First-principles data

Compound & Symmetry & Functional & Result \\
\hline
LaPt$_{3}$ & R-3m & r2SCAN meta-GGA & La 5d PDOS at E$_{F}$ (states/eV/La atom) 0.51; La 4f PDOS at E$_{F}$ (states/eV/La atom) 0.075; Pt 5d PDOS at E$_{F}$ (states/eV/Pt atom) 0.67 \\
GaLaNi$_{2}$Sn & P4/nmm & r2SCAN meta-GGA & La 5d PDOS at E$_{F}$ (states/eV/La atom) 0.96; La 4f PDOS at E$_{F}$ (states/eV/La atom) 0.093; Ni 3d PDOS at E$_{F}$ (states/eV/Ni atom) 0.77; Ga 4s PDOS at E$_{F}$ (states/eV/Ga atom) 0.032; Ga 4p PDOS at E$_{F}$ (states/eV/Ga atom) 0.65; Sn 5s PDOS at E$_{F}$ (states/eV/Sn atom) 0.051 \\
As$_{7}$K$_{2}$Ni$_{12}$ & P-6 & r2SCAN meta-GGA & Ni 3d PDOS at E$_{F}$ (states/eV/Ni atom) 0.73; As 4s PDOS at E$_{F}$ (states/eV/As atom) 0.029; As 4p PDOS at E$_{F}$ (states/eV/As atom) 0.43 \\
AuLaZn & P6$_{3}$/mmc & r2SCAN meta-GGA & La 5d PDOS at E$_{F}$ (states/eV/La atom) 1.03; La 4f PDOS at E$_{F}$ (states/eV/La atom) 0.15; Au 5d PDOS at E$_{F}$ (states/eV/Au atom) 0.053; Zn 3d PDOS at E$_{F}$ (states/eV/Zn atom) 0.005 \\
NiPdY$_{2}$ & Pmn2$_{1}$ & r2SCAN meta-GGA & Y 4d PDOS at E$_{F}$ (states/eV/Y atom) 0.90; Ni 3d PDOS at E$_{F}$ (states/eV/Ni atom) 0.31; Pd 4d PDOS at E$_{F}$ (states/eV/Pd atom) 0.11 \\
CoGaRuZn & I-4m2 & r2SCAN meta-GGA & Co 3d PDOS at E$_{F}$ (states/eV/Co atom) 0.37; Ru 4d PDOS at E$_{F}$ (states/eV/Ru atom) 0.84; Zn 3d PDOS at E$_{F}$ (states/eV/Zn atom) 0.020; Ga 4s PDOS at E$_{F}$ (states/eV/Ga atom) 0.040; Ga 4p PDOS at E$_{F}$ (states/eV/Ga atom) 0.17 \\
Au$_{4}$Mg & Imma & r2SCAN meta-GGA & Au 5d PDOS at E$_{F}$ (states/eV/Au atom) 0.074 \\
Pt$_{2}$Zn$_{2}$Zr & I4/mmm & r2SCAN meta-GGA & Zr 4d PDOS at E$_{F}$ (states/eV/Zr atom) 0.69; Pt 5d PDOS at E$_{F}$ (states/eV/Pt atom) 0.18; Zn 3d PDOS at E$_{F}$ (states/eV/Zn atom) 0.006 \\
As$_{2}$Pd$_{7}$Zn & I4/mmm & r2SCAN meta-GGA & Pd 4d PDOS at E$_{F}$ (states/eV/Pd atom) 0.25; Zn 3d PDOS at E$_{F}$ (states/eV/Zn atom) 0.011; As 4s PDOS at E$_{F}$ (states/eV/As atom) 0.054; As 4p PDOS at E$_{F}$ (states/eV/As atom) 0.48 \\
AgRh$_{2}$Sr$_{6}$ & P-31m & r2SCAN meta-GGA & Sr 4d PDOS at E$_{F}$ (states/eV/Sr atom) 0.55; Rh 4d PDOS at E$_{F}$ (states/eV/Rh atom) 0.16; Ag 4d PDOS at E$_{F}$ (states/eV/Ag atom) 0.013 \\
AuGaOSc$_{4}$ & Cmcm & r2SCAN meta-GGA & Sc 3d PDOS at E$_{F}$ (states/eV/Sc atom) 0.36; Au 5d PDOS at E$_{F}$ (states/eV/Au atom) 0.028; Ga 4s PDOS at E$_{F}$ (states/eV/Ga atom) 0.004; Ga 4p PDOS at E$_{F}$ (states/eV/Ga atom) 0.18; O 2p PDOS at E$_{F}$ (states/eV/O atom) 0.012 \\
Ni$_{3}$PdTi$_{3}$ & P6$_{3}$/m & r2SCAN meta-GGA & Ti 3d PDOS at E$_{F}$ (states/eV/Ti atom) 1.33; Ni 3d PDOS at E$_{F}$ (states/eV/Ni atom) 0.46; Pd 4d PDOS at E$_{F}$ (states/eV/Pd atom) 0.32 \\
Sr2Pd4AgSb3 & P-4m2 & r2SCAN meta-GGA & Sr 4d PDOS at E$_{F}$ (states/eV/Sr atom) 0.38; Pd 4d PDOS at E$_{F}$ (states/eV/Pd atom) 0.32; Ag 4d PDOS at E$_{F}$ (states/eV/Ag atom) 0.052; Sb 5s PDOS at E$_{F}$ (states/eV/Sb atom) 0.044; Sb 5p PDOS at E$_{F}$ (states/eV/Sb atom) 0.57 \\
Co$_{5}$Ir$_{3}$La$_{16}$ & Cm & r2SCAN meta-GGA & La 5d PDOS at E$_{F}$ (states/eV/La atom) 0.91; La 4f PDOS at E$_{F}$ (states/eV/La atom) 0.086; Co 3d PDOS at E$_{F}$ (states/eV/Co atom) 0.28; Ir 5d PDOS at E$_{F}$ (states/eV/Ir atom) 0.11 \\
AsBa$_{2}$Ga$_{2}$Ge$_{2}$ & C2/m & r2SCAN meta-GGA & Ba 5d PDOS at E$_{F}$ (states/eV/Ba atom) 0.30; Ga 4s PDOS at E$_{F}$ (states/eV/Ga atom) 0.13; Ga 4p PDOS at E$_{F}$ (states/eV/Ga atom) 0.27; Ge 4s PDOS at E$_{F}$ (states/eV/Ge atom) 0.049; Ge 4p PDOS at E$_{F}$ (states/eV/Ge atom) 0.29; As 4s PDOS at E$_{F}$ (states/eV/As atom) 0.071 \\
IrMnSe$_{4}$ & P2/m & r2SCAN+rVV10 & Mn 3d PDOS at E$_{F}$ (states/eV/Mn atom) 0.18; Ir 5d PDOS at E$_{F}$ (states/eV/Ir atom) 0.64; Se 4p PDOS at E$_{F}$ (states/eV/Se atom) 0.36 \\